[PET-OMAD-S (machine-learned potential)] Ge5C7 in Cm, -1.5% biaxial strain in the (010) plane: energy relative to the unstrained structure = 3.644 meV/atom, average in-plane stress (tensile positive) = -3.267 GPa
[Tersoff (force field)] alpha-cristobalite SiO2 in P4_12_12, -0.5% uniaxial strain along [001]: energy relative to the unstrained structure = 0.056 meV/atom, uniaxial stress σ (positive in tension) = -0.233 GPa
[PBE+D4] LiBr, sheet, +3.2% biaxial strain in its plane: energy relative to the unstrained structure = 7.218 meV/atom, mean in-plane 2D stress (positive = tensile) = 0.909 N/m
[PBEsol] InBiBr6, freestanding sheet, +1.2% biaxial strain in its plane: energy relative to the unstrained structure = 0.653 meV/atom, mean in-plane 2D stress (positive = tensile) = 0.220 N/m
[PBEsol] Sc7YN8 in P2/m, -3% biaxial strain in the (001) plane: energy relative to the unstrained structure = 33.27 meV/atom, average in-plane stress (tensile positive) = -15.78 GPa
[PBE] příbramite (CuSbSe2), -3% biaxial strain in the (010) plane: energy relative to the unstrained structure = 10.59 meV/atom, average in-plane stress (tensile positive) = -2.331 GPa
[r2SCAN+rVV10] MoWS2Se2 in P-6m2, +3% biaxial strain in the (0001) plane, other dimensions held: energy relative to the unstrained structure = 27.20 meV/atom, average in-plane stress (tensile positive) = 7.175 GPa
[PBE] Si2N2O in Cmc2_1, +2.4% biaxial strain in the (001) plane: energy relative to the unstrained structure = 14.47 meV/atom, average in-plane stress (tensile positive) = 8.261 GPa
[rVV10] CaB6 in Pm-3m, +0.8% biaxial strain in the (110) plane: energy relative to the unstrained structure = 1.171 meV/atom, average in-plane stress (tensile positive) = 2.269 GPa
[MACE-MPA-0 (machine-learned potential)] NbTiSr2O6 in P4/mmm, -2.4% biaxial strain in the (110) plane: energy relative to the unstrained structure = 15.35 meV/atom, average in-plane stress (tensile positive) = -8.251 GPa
[EAM (force field)] PtNi2Al3 in Fmm2, -1.2% uniaxial strain along [100]: energy relative to the unstrained structure = 0.804 meV/atom, uniaxial stress σ (positive in tension) = -1.504 GPa
[PET-OMat-S (machine-learned potential)] ordered Hf0.75Ti0.25W2 in R3m, +1.6% uniaxial strain along [0001]: energy relative to the unstrained structure = 3.705 meV/atom, uniaxial stress σ (positive in tension) = 4.129 GPa
[PET-OMat-S (machine-learned potential)] MoZrN2 in R-3m, +2.25% shear strain between [0001] and [11-20]: energy relative to the unstrained structure = 3.363 meV/atom, shear stress τ = 4.246 GPa
[PBEsol] ZnIn2Se4 in Aem2, -2.4% biaxial strain in the (001) plane: energy relative to the unstrained structure = 5.481 meV/atom, average in-plane stress (tensile positive) = -1.404 GPa
[MACE-MPA-0 (machine-learned potential)] V2Hf3N5 in R-3m, +3% uniaxial strain along [0001], other dimensions held: energy relative to the unstrained structure = 9.956 meV/atom, uniaxial stress σ (positive in tension) = 9.494 GPa
[PET-OMat-S (machine-learned potential)] Sc2GeSiO7 in Cm, +1.6% biaxial strain in the (001) plane, other dimensions held: energy relative to the unstrained structure = 5.953 meV/atom, average in-plane stress (tensile positive) = 4.706 GPa
[vdW-DF-C09] ordered Mg0.5Hg0.5Se in R3m, +1.6% biaxial strain in the (0001) plane: energy relative to the unstrained structure = 3.486 meV/atom, average in-plane stress (tensile positive) = 1.248 GPa
[r²SCAN] α-GeTe, +0.8% biaxial strain in the (11-20) plane: energy relative to the unstrained structure = 0.642 meV/atom, average in-plane stress (tensile positive) = 0.566 GPa
[SevenNet-0 (machine-learned potential)] ordered Cd0.5Mg0.5S in R3m, +1.5% biaxial strain in the (0001) plane: energy relative to the unstrained structure = 3.245 meV/atom, average in-plane stress (tensile positive) = 1.389 GPa
[PBE] PtSSe, freestanding sheet, +1% biaxial strain in its plane: energy relative to the unstrained structure = 2.040 meV/atom, mean in-plane 2D stress (positive = tensile) = 0.974 N/m
[PBE] VBaO2S in Pmm2, +1.5% uniaxial strain along [010] (remark: doubtful): energy relative to the unstrained structure = 1.078 meV/atom
[PBE] SnMgSi2O7 in C2, +1.12% shear strain between [001] and [010]: energy relative to the unstrained structure = 0.444 meV/atom, shear stress τ = 1.094 GPa
[PET-OMAD-S+D3(BJ) (machine-learned potential)] InScAl6N8 in R-3m, +2% biaxial strain in the (0001) plane, other dimensions held: energy relative to the unstrained structure = 14.54 meV/atom, average in-plane stress (tensile positive) = 12.28 GPa
[PBEsol] BiSb5Se3Te6, freestanding sheet, +1.5% uniaxial strain along a shortest lattice vector: energy relative to the unstrained structure = 1.317 meV/atom, 2D uniaxial stress σ (positive in tension) = 0.931 N/m
[rigid-ion Morse (force field)] TiSi2O6 in C2, -0.5% biaxial strain in the (100) plane: energy relative to the unstrained structure = 0.119 meV/atom, average in-plane stress (tensile positive) = -0.264 GPa
[PET-MAD-S 1.6 (machine-learned potential)] GaAlPAs in Pmc2_1, +2.4% shear strain between [001] and [010]: energy relative to the unstrained structure = 1.278 meV/atom, shear stress τ = 0.825 GPa
[PET-OMAD-S (machine-learned potential)] WNbCN in P3m1, +1.2% biaxial strain in the (0001) plane: energy relative to the unstrained structure = 5.236 meV/atom, average in-plane stress (tensile positive) = 6.484 GPa
[PET-MAD-S 1.6 (machine-learned potential)] orthorhombic perovskite TiBaO3, -1.6% biaxial strain in the (001) plane: energy relative to the unstrained structure = 7.125 meV/atom, average in-plane stress (tensile positive) = -5.661 GPa
[PBE+D3(BJ)] ordered CdSe0.5Te0.5 in R3m, +1% biaxial strain in the (0001) plane: energy relative to the unstrained structure = 1.442 meV/atom, average in-plane stress (tensile positive) = 0.709 GPa
[PET-OMat-S (machine-learned potential)] Co3Rh3MoTi in P4mm, -0.8% biaxial strain in the (001) plane: energy relative to the unstrained structure = 1.905 meV/atom, average in-plane stress (tensile positive) = -2.924 GPa
[PBEsol] SnTi2Pb3O9 in P4mm, +2% biaxial strain in the (100) plane: energy relative to the unstrained structure = 4.778 meV/atom, average in-plane stress (tensile positive) = 3.063 GPa
[PET-OMat-S (machine-learned potential)] ZrTi3N4 in R-3m, +1.5% biaxial strain in the (0001) plane: energy relative to the unstrained structure = 6.038 meV/atom, average in-plane stress (tensile positive) = 6.284 GPa